Calculated properties

formula	case	theory	remark	result
clean TiN (100) facet	reaction [C2H3O2]* + MoO2Br2 → Br* + [C2H3O2]MoO2Br* at a full inhibitor layer of acetic acid (bound by AcOH → C2H3O2* + ½ H2; 5.6 per nm²), slab cell with a surface area of 1.78 nm²	optB88-vdW//r²SCAN+rVV10	not checked against measurements; from a constrained structure, not a true saddle; the constraint may raise the top	ΔE‡ relative to the separated reactants 0.54 eV
a-SiO₂ with a surface OH coverage of 4.1 per nm²	reaction O-H* + WCl5 → O-WCl4* + HCl at a full inhibitor layer of bis(dimethylamino)dimethylsilane (bound by SiMe2(NMe2)2 + H* → SiC4H12N* + C2H7N; 2.1 per nm²), slab cell with a surface area of 1.45 nm²	rev-vdW-DF2//r²SCAN+rVV10	not checked against measurements; an unconfirmed saddle; one patch of a glass that a learned potential made; the slab has a lower form	ΔE‡ relative to the separated reactants 0.23 eV; E_TS − E_IS, with the adsorbed state as initial state (IS) 1.18 eV; change in transition-state energy due to the inhibitor (inhibited − uninhibited, most favorable site on each) 0.59 eV
bare W(110) slab	reaction Ru(cymene)(chd) → RuC16H20* + H* + H* (in which further bonds part too; Ru(cymene)(chd) = (1,3-cyclohexadiene)(p-cymene)ruthenium), slab cell with a surface area of 1.13 nm²	r²SCAN+rVV10	this method missed its lab check on barriers; from a constrained structure, not a true saddle	ΔE‡ relative to the separated reactants -3.88 eV
bare Ru(0001) slab	reaction [C8H10N]* + Ru(EtCp)2 → EtCp* + [C8H10N]Ru(EtCp)* (Ru(EtCp)2 = bis(ethylcyclopentadienyl)ruthenium) at a full inhibitor layer of N,N-dimethylaniline (bound by PhNMe2 → C8H10N* + ½ H2; 1.9 per nm²), slab cell with a surface area of 1.57 nm²	r²SCAN+rVV10	not checked against measurements; a structure isn't fully relaxed; from a constrained structure, not a true saddle	ΔE‡ relative to the separated reactants 5.96 eV; E_TS − E_IS, with the adsorbed state as initial state (IS) 6.85 eV
a-TiO₂ with a surface OH coverage of 4.1 per nm²	reaction Ru(tmm)(CO)3 → Ru(tmm)(CO)2* + CO (Ru(tmm)(CO)3 = tricarbonyl(trimethylenemethane)ruthenium) at a full inhibitor layer of acetylacetone (enol) (bound by Hacac + OH* → C5H7O2* + H2O; 2.0 per nm²), less one molecule per cell,, slab cell with a surface area of 1.46 nm²	ωB97M-V//r²SCAN+rVV10	not checked against measurements; from a constrained structure, not a true saddle; one patch of a glass that a learned potential made	ΔE‡ relative to the separated reactants 1.12 eV; E_TS − E_IS, with the adsorbed state as initial state (IS) 1.97 eV
(0001) surface of wurtzite CoO bearing 5.7 bridging OH groups per square nanometre, representing cobalt native oxide	reaction [C5H7O2]* + HfCl4 → Cl* + [C5H7O2]HfCl3* at a full inhibitor layer of acetylacetone (enol) (bound by Hacac + OH* → C5H7O2* + H2O; 2.8 per nm²), slab cell with a surface area of 1.40 nm²	r²SCAN+rVV10	not checked against measurements; from a constrained structure, not a true saddle	ΔE‡ relative to the separated reactants -1.72 eV; E_TS − E_IS, with the adsorbed state as initial state (IS) 0.52 eV
bare Mo(110) slab	reaction InMe3 → InMe2* + Me* (InMe3 = trimethylindium) at a full inhibitor layer of butanethiol (bound by BuSH → C4H9S* + ½ H2; 5.9 per nm²), slab cell with a surface area of 1.54 nm²	rev-vdW-DF2//r²SCAN+rVV10	not checked against measurements; a higher saddle may lie on the way; from a constrained structure, not a true saddle; the inhibitors move aside, over an unknown barrier	ΔE‡ relative to the separated reactants 1.82 eV; E_TS − E_IS, with the adsorbed state as initial state (IS) 2.20 eV
bare Co(0001)	reaction [C5H7O2]* + CoCp2 → C5H5* + [C5H7O2]Co(C5H5)* (CoCp2 = bis(cyclopentadienyl)cobalt) at a full inhibitor layer of acetylacetone (enol) (bound by Hacac → C5H7O2* + ½ H2; 2.7 per nm²), 1.47 nm² cell	optB88-vdW//r²SCAN+rVV10	not checked against measurements; a structure isn't fully relaxed; from a constrained structure, not a true saddle	ΔE‡ relative to the separated reactants 2.82 eV; E_TS − E_IS, with the adsorbed state as initial state (IS) 3.58 eV
amorphous Si₃N₄ with 4.3×10¹⁴ cm⁻² NH₂ and 4.3×10¹⁴ cm⁻² NH	reaction Co(CO)3(NO) → Co(CO)2(NO)* + CO, slab cell with a surface area of 1.16 nm²	rev-vdW-DF2//r²SCAN+rVV10	r2SCAN+rVV10 missed its lab check on barriers; its edge-sharing tetrahedra may be unusually reactive; one patch of a glass that a learned potential made; the slab has a lower form	ΔE‡ relative to the separated reactants 0.62 eV
a-Al₂O₃ with a surface OH coverage of 7.2 per nm²	reaction O-H* + HfCpCl3 → O-HfCl3* + CpH (HfCpCl3 = trichloro(cyclopentadienyl)hafnium), slab cell with a surface area of 1.11 nm²	ωB97M-V//r²SCAN+rVV10	r2SCAN+rVV10 missed its lab check on barriers; a higher saddle may lie on the way; one patch of a glass that a learned potential made; other bonds change too; the slab has a lower form	ΔE‡ relative to the separated reactants -0.58 eV
a-HfO₂ with a surface OH coverage of 6.7 per nm²	reaction O-H* + Hf(MeCp)2Me(OMe) → O-Hf(MeCp)2Me* + MeOH (Hf(MeCp)2Me(OMe) = methoxo(methyl)bis(methylcyclopentadienyl)hafnium) at a full inhibitor layer of butylphosphonic acid (bound by BuPO3H2 + OH* → PC4H10O3* + H2O; 3.3 per nm²), less one molecule per cell,, slab cell with a surface area of 1.19 nm²	ωB97M-V//r²SCAN+rVV10	not checked against measurements; from a constrained structure, not a true saddle; one patch of a glass that a learned potential made	ΔE‡ relative to the separated reactants -0.36 eV; E_TS − E_IS, with the adsorbed state as initial state (IS) 0.89 eV; change in transition-state energy due to the inhibitor (inhibited − uninhibited, most favorable site on each) 0.39 eV
pristine C54-TiSi₂(001)	reaction HfCl4 → HfCl3* + Cl* at a full inhibitor layer of ethanol (bound by EtOH → C2H5O* + H*; 5.1 per nm²), slab cell with a surface area of 1.57 nm²	r²SCAN+rVV10	not checked against measurements; the inhibitors move aside, over an unknown barrier; the slab has a lower form; the top may be a constrained point on the way into the layer	ΔE‡ relative to the separated reactants 0.14 eV; change in transition-state energy due to the inhibitor (inhibited − uninhibited, most favorable site on each) 3.54 eV
bare Cu(111)	reaction [C5H4N]* + Ru(dmbd)(CO)3 → [C5H4N]Ru(dmbd)(CO)2* + CO (Ru(dmbd)(CO)3 = tricarbonyl(2,3-dimethylbutadiene)ruthenium) at a full inhibitor layer of pyridine (bound by pyridine → C5H4N* + ½ H2; 4.7 per nm²), 1.48 nm² cell	optB88-vdW//r²SCAN+rVV10	not checked against measurements; from a constrained structure, not a true saddle	ΔE‡ relative to the separated reactants 1.92 eV; E_TS − E_IS, with the adsorbed state as initial state (IS) 2.57 eV
a-SiOC (9 at.% C, H-free, Si₄₂C₁₀O₆₄ supercell)	reaction Si-C + NH3 → Si-NH2 + H-C of one molecule with one Si-C bond, lowest obtained in a survey of bonds of the same type	r²SCAN+rVV10	barely checked against measurements; the glass is a bond-switching model; probably about 0.2 eV too low, to judge by coupled cluster on molecules	energy of the activated complex relative to the free gas and the bare glass 0.21 eV
a-SiCN:H with 39 at.% H (modeled as Si₃₆N₂₂C₂₈H₅₄)	reaction Si-H + H2S → Si-SH + H2 of one molecule with one Si-H bond, r(Si–H) = 1.49 Å, one bond selected for low E_TS, attacked Si CN = 1 (H) + 2 (N) + 1 (C), leaving H CN = 1 (Si)	r²SCAN+rVV10	barely checked against measurements; the glass is a bond-switching model; other bonds change too; probably about 0.2 eV too low, to judge by coupled cluster on molecules	energy of the activated complex relative to the free gas and the bare glass 1.35 eV; reaction barrier measured from the molecule's most stable state beside the bond 1.84 eV
borophosphosilicate glass (BPSG) with 3 B and 2 P atoms per 14 Si atoms (Si₂₈B₆P₄O₇₅ cell)	reaction Si-O + H2O → Si-OH + H-O of one molecule with one Si-O bond, avg. over 3 typical bond sites	rev-vdW-DF2 on r²SCAN+rVV10 geometries	barely checked against measurements; the glass is a bond-switching model; probably about 0.2 eV too low, to judge by coupled cluster on molecules; at some sites a higher saddle may lie on the way	energy of the activated complex relative to the free gas and the bare glass 1.26 eV